PBE+D3 run on beta-Si3N4, P63 starting geometry finished: energy relative to the P63/m structure = 0.00 meV/atom